Task: estimate the r2SCAN+rVV10 result for the band of the antisymmetric Si-N stretch of NH bonded to two Si (one mode per cell) at the reacting site before the step N-H* + Hf(NEtMe)4 → N-Hf(NEtMe)3* + HNEtMe on NH2/NH-terminated β-Si3N4(0001) (6.0 NH2 nm⁻², 6.0 NH nm⁻²) (1.5 nm² cell) (remark: less sure, as it couples to atoms that were held).
Answer: share of the named motion in the band 62 %

Task: estimate the HISS result for the Hf vacancy (VHf) in zircon-type hafnium orthosilicate (net spin 1 μB at charge -3 and 0 μB at charge -4) (remark: one charge is never the lowest (negative U); such values missed their lab check).
Answer: emission width at 0 K (electron capture at charge -3) 0.67 eV

Task: estimate the optB88-vdW//rev-vdW-DF2 result for NH2NH* dissociation into NH2* and NH* on Cu(111) (remark: the same calculation in rev-vdW-DF2 missed its lab check).
Answer: activation barrier from the adsorbed reactant 0.95 eV

Task: estimate the ωB97M-V//PBE0-D3(BJ) result for the gas-phase reaction BiH → Bi + H (remark: not checked against measurements; spin-orbit coupling is treated only roughly).
Answer: bond dissociation enthalpy at 298 K 212.1 kJ/mol, Gibbs energy of reaction at 298 K and 1 bar 186 kJ/mol, Gibbs energy of reaction at 500 K and 1 bar 168 kJ/mol and Gibbs energy of reaction at 700 K and 1 bar 149 kJ/mol

Q: What does r²SCAN give for an O atom (bonded to 3 Ga; 3.68 Å from the defect) at interstitial H (charge -1; as H on metal; nearest metals Ga at 1.5 Å, Ga at 2.0 Å, Ga at 3.2 Å, Zn at 3.3 Å and Ga at 3.6 Å) in non-crystalline Ga-Zn oxide of metal composition Ga:Zn = 5:1 (remark: such values missed their lab check; a learned potential made the glass; usually not the lowest form at this charge; includes a lasting rearrangement of the glass)?
A: The quadrupole coupling C_Q of ¹⁷O is 5.33 MHz and the field-gradient asymmetry η is 0.38.

Task: estimate the PBEsol at r2SCAN's lattice result for interstitial C next to interstitial F in diamond cubic Si [Fd-3m] (charge 0, Cs symmetry).
Answer: bond length F-Si (at the defect, 64-site cell, one k-point) 1.676 Å and mean distance from C to 2 Si neighbours (for the defect's C, 64-site cell, one k-point) 1.813 Å

Q: What does B2GP-PLYP-D3(BJ)//ωB97X-D3(BJ) give for the gas-phase dissociative ionization e⁻ + SnH3(OMe) → SnH2(OMe) + H⁺ + 2 e⁻ (remark: not checked against measurements)?
A: The thermochemical threshold energy at 0 K is 16.64 eV.

Q: What does transition-state theory on r2SCAN+rVV10 give for TiCl4 adsorbed on a full inhibitor layer of bis(dimethylamino)dimethylsilane (bound by SiMe2(NMe2)2 + H* → SiC4H12N* + C2H7N; 2.1 per nm²) on amorphous SiO2 film surface with an areal OH density of 4.1/nm² (1.45 nm² cell, gas at 10 Pa) (remark: not checked against measurements; one patch of a glass that a learned potential made; the slab has a lower form; with estimated vibrations)?
A: The log10 of the equilibrium fractional coverage by the intact molecule, ignoring reactions (250 °C) is -6.9.